tantalum disilicide (10-10) on vanadium pentoxide (001) / r2SCAN+rVV10 with HSE06 band edges (remark: this method failed a lab check: a barrier's change between two metals on one substrate) / φBn 0.273 eV / φBp 2.56 eV
tantalum(110)/strontium hafnate (001) junction / r2SCAN+rVV10 / shortest film–substrate distance 1.95 angstrom / interfacial dipole shift 2.11 eV
ThNi2(0001)/Sr3P2O8(0001) junction / r2SCAN+rVV10 (remark: this method failed a lab check: work of separation) / work of separation 0.688 J m-2
1L-MoSi2N4/1L-MoSSe / r2SCAN+rVV10 with HSE06 band edges / barrier height for electrons going from MoSSe to MoSi2N4 0.0193 eV
Ag(111) on NaTaO3(120) (orthorhombic perovskite structure) / r2SCAN+rVV10 / interfacial distance 2.13 angstrom
Al3Pd on an amorphous hafnium oxide substrate / r2SCAN (remark: a learned potential made the glass; this method failed a lab check: effective work function on HfO₂) / gate electrode EWF 3.47 eV
ilmenite-type calcium stannate (01-12)/indium phosphide (110) stack / r2SCAN+rVV10 with HSE06 band edges / barrier height for holes going from CaSnO3 to InP -2.34 eV / barrier height for electrons going from InP to CaSnO3 1.08 eV
molybdenum mononitride (10−11)/rhodium(001) interface / r2SCAN+rVV10 / work of separation 4.37 J m-2 / work of adhesion (lesser of the work of separation and twice the metal surface energy) 4.37 J m-2 / contact angle 65.0 deg / interfacial distance 1.89 angstrom